Computed values

- rhombohedral vanadium manganese aluminum oxide (VMn2AlO6) [R3]: PBE (remark: not the ground state) highest spin moment of any atom 3.701 Bohr magnetons